First-principles data

- YIO₄ [P2/c]: HSE06, of the electrons alone, at long wavelengths birefringence 0.348, real part of the refractive index 2.215
- LuTeI [Pmmn]: r2SCAN, of the electrons alone, at long wavelengths birefringence 0.433, real part of the refractive index 2.449
- Ho(NO₃)₃ [P2₁/c]: r2SCAN, of the electrons alone, at long wavelengths birefringence 0.037, real part of the refractive index 1.610
- LiTlHgTe₂ [I4̄m2]: r2SCAN, of the electrons alone birefringence 0.129, real part of the refractive index 3.328
- WMoO6 [R3]: r2SCAN, of the electrons alone, at long wavelengths birefringence 0.153, real part of the refractive index 2.356
- CsAuSe [Cmcm]: r2SCAN, of the electrons alone, at long wavelengths birefringence 0.475, real part of the refractive index 2.121
- K₂AgP [Cmcm]: r2SCAN, of the electrons alone, at long wavelengths birefringence 0.594, real part of the refractive index 2.441
- α-TeO2 [P41212]: r2SCAN, of the electrons alone, at long wavelengths birefringence 0.149, real part of the refractive index 2.280; vs expt.: size of the birefringence = 0.16 (paratellurite, single crystal, at 589 nm), refractive index = 2.26 (at 633 nm)
- Bi2Te5O13 [P-1]: r2SCAN, of the electrons alone, at long wavelengths birefringence 0.097, real part of the refractive index 2.208
- CsYCdSe₃ [Cmcm]: r2SCAN, of the electrons alone, at long wavelengths birefringence 0.319, real part of the refractive index 2.255
- Li4CdP2 [R-3m]: r2SCAN, of the electrons alone, at long wavelengths birefringence 0.692, real part of the refractive index 2.483
- RhPS₄ [C2/m]: r2SCAN, of the electrons alone birefringence 1.068, real part of the refractive index 2.963
- SrAg2I4 [I422]: r2SCAN, of the electrons alone birefringence 0.147, real part of the refractive index 2.166
- CuC₄N₃ [Pmn2₁]: r2SCAN, of the electrons alone birefringence 0.764, real part of the refractive index 1.931
- RbTh2PdAs3 [P-6m2]: r2SCAN, of the electrons alone, at long wavelengths birefringence 1.201, real part of the refractive index 3.524
- YTeCl [Pmmn]: r2SCAN, of the electrons alone birefringence 0.679, real part of the refractive index 2.274